First-principles data

* diamond cubic Si [Fd-3m], interstitial Os, charge -1, spin 1/2, about D2d symmetry, nucleus: Os with 10 Si at 2.46 to 2.71 Å, part of the defect and with the most spin: HSE06 (remark: transition-metal guests' couplings missed their lab check; much of the isotropic part may be the PAW potential's error; the PAW potential made test molecules' isotropic parts too large; the orbital term is left out, and may be large; the isotropic part lacks core polarization; in a test radical the isotropic part was over 25% off the all-electron value) ¹⁸⁹Os isotropic hyperfine coupling constant -147 MHz